r2SCAN run on tetragonal BBa3N3 (P4/mmm) finished: computed band gap = 0.8 eV
r2SCAN run on InP: InP with 2 N added, and 2 In and 1 P removed, structure d3e2cf finished: energy from the start = -0.53 eV
r2SCAN+rVV10 run on rock-salt vanadium monohydride (Fm-3m), (111) facet finished: surface energy = 2.3 J/m2
r2SCAN run on Pd2Pt3Ga (P63/mcm), (21-30) surface finished: surface energy = 1.7 J/m2
r2SCAN run on rhombohedral scandium tungsten carbide ScWC2 (R-3m) finished: density = 9.46 g/cm³, energy above competing phases = -18 meV/atom, cohesive energy = 7.28 eV/atom, states at Fermi level = 0.40 per eV per atom
r2SCAN+rVV10 run on BaGeH (Cmcm) finished: computed band gap = 0.0 eV
r2SCAN run on cubic BaSrPd2 intermetallic (Fm-3m), (110) facet finished: work function = 2.5 eV
PBEsol run on 0.96 µm layer of doped (1 × 10¹⁵/cm³) Al3GaAs2Sb2 finished: energy above the binaries = 51.9 meV per atom
r2SCAN+rVV10 run on monoclinic lithium chlorate (C2/m) finished: volume = 14 Å³/atom
r2SCAN+rVV10 run on triclinic In2O5P (P-1) finished: net magnetic moment = 0.0 μB/atom
PBEsol run on Al2O3: the α-Al2O3(0001) surface with 1 C, 1 F, 1 O and 1 H added, structure b06a5a finished: energy from the start = -0.23 eV
PBEsol run on SiO2: α-quartz with 1 N, 2 Na and 2 H added, and 1 O removed, in charge state +1, structure 30810b finished: energy from the start = -2.26 eV
r2SCAN run on NdPS (Pnma) finished: mean surface energy of the equilibrium shape = 0.69 J/m², share of the equilibrium shape on its main form of face = 36 %, flatness of the equilibrium shape = 1.18, elongation of the equilibrium shape = 1.51, formation energy of a 5 nm particle = -1.674 eV per atom
r2SCAN run on tetragonal rubidium tungsten cobalt arsenide Rb3W2Co4As6 (I4/mmm), (001) facet, another cut of the same face finished: surface energy = 0.6 J/m2
r2SCAN+rVV10 run on tetragonal Be4ISbTe2 (I-42m) finished: density = 4.87 g/cm³, energy above competing phases = 109 meV/atom, cohesive energy = 3.34 eV/atom
HSE06 run on orthorhombic rubidium potassium copper phosphide RbKCuP (Pbcm) finished: computed least direct gap = 1.93 eV
r2SCAN+rVV10 run on tetragonal AsBe4ITe2 (I-4) finished: volume = 22 Å³/atom
r2SCAN run on hexagonal BaLaCu4 intermetallic (P6/mmm), hydrogen at an interstitial site (H(i)) finished: binding energy of one added H atom = 0.42 eV, volume that one added H atom takes up = 3.4 Å³, change of the cell's net moment with one H atom added = 0.00 μB
r2SCAN run on NaCaPd2P2 (Pmc21), (102) surface finished: surface energy = 0.8 J/m2
r2SCAN run on tetragonal lead platinum sulfide PbPtS2 (P42_12) finished: volume = 22 Å³/atom
r2SCAN run on monoclinic potassium palladium antimonide K2Pd6Sb (C2/m) finished: volume = 20 Å³/atom
r2SCAN run on HfPSe (Pnma) finished: net magnetic moment = 0.0 μB/atom
the study of a defect (r2SCAN, against HSE06's band edges) run on monoclinic AlBC38N2Si38 (Pm), substitutional scandium impurity at the silicon site (Sc(Si)) finished: defect's formation energy in mid-gap, under the growth that favours it = 2.73 eV, peak energy of the acceptor's emission = 1.78 eV, defect's classical barrier to capture = 2.76 eV
HSE06 run on orthorhombic cesium yttrium magnesium selenide CsYMgSe3 (Cmcm) finished: computed band gap = 3.4 eV